Computed values

Crystal  Symmetry  Case  Functional  Result
UPTe  I4/mmm  neutral P vacancy, 30-atom cell  HSE06  D(E) averaged from about 0.4 eV below to about 0.4 eV above E<sub>F</sub> 0.247 states/eV per atom; spin polarization near the Fermi level 23.91 %; net spin magnetic moment per cell 19.9 μ_B; largest local spin magnetic moment μ<sub>spin</sub> 1.858 μ_B
Cs4AgI3  Cmmm  Se substituting for I (site 2 of 2), 1 in 12  HSE06  theoretical width of the largest electronic gap close to E<sub>F</sub> 2.445 eV; theoretical energy gap between occupied and unoccupied states 0.000 eV; net spin magnetic moment per cell 1 μ_B; largest local spin magnetic moment μ<sub>spin</sub> 0.481 μ_B
Y<sub>5</sub>Pd<sub>4</sub>In  P4/mmm, No. 123  La<sub>Y</sub> (14-fold site), 1-in-20 replacement  r2SCAN  substitution energy 0.34 eV
CsCl-type CaPd  -  -  LDA (VWN)  D(E) averaged from about 0.2 eV below to about 0.2 eV above E<sub>F</sub> 0.397 states/eV per atom
MgAc<sub>2</sub>O<sub>4</sub>  I4/mmm, No. 139  -  PBEsol  theoretical width of the largest electronic gap close to E<sub>F</sub> 2.382 eV; theoretical energy gap between occupied and unoccupied states 2.382 eV
Hf<sub>3</sub>MoC<sub>2</sub>Si<sub>2</sub>  P3m1, No. 156  neutral V<sub>C</sub> (next to 3 Hf and 3 Mo), 32-atom supercell  HSE06  D(E) averaged from about 0.4 eV below to about 0.4 eV above E<sub>F</sub> 0.277 states/eV per atom
Ag2GeSSe2  Cmc21  Sb substituting for Ge, 1 in 6  PBEsol  D(E) averaged from about 0.4 eV below to about 0.4 eV above E<sub>F</sub> 0.320 states/eV per atom
Zn<sub>3</sub>S<sub>2</sub>Se  Cmc2<sub>1</sub>, No. 36  (110) facet, 11.3 Å thick layer  HSE12s  ionisation energy 6.79 eV
TaCr<sub>2</sub>  Fd-3m, No. 227  Pb<sub>Cr</sub>, 1-in-16 replacement  LAK  D(E) averaged from about 0.4 eV below to about 0.4 eV above E<sub>F</sub> 0.757 states/eV per atom
YMoN<sub>3</sub>  Pmc2<sub>1</sub>, No. 26  -  PBEsol  B<sub>0</sub> 152 GPa
ordered YSc<sub>0.5</sub>In<sub>0.5</sub>N<sub>2</sub>  Pmm2, No. 25  -  HSE06  lattice constant a 4.763 Å; cell parameter along the b axis 4.776 Å; c 9.347 Å; ρ 6.148 g/cm^3; mean nearest-neighbor separation 2.279 Å; minimum interatomic distance 2.172 Å
Ti<sub>6</sub>CoCu<sub>5</sub>  C2/m, No. 12  (001) facet, 6.3 Å thick layer  r2SCAN  net spin moment 0.66 μB/atom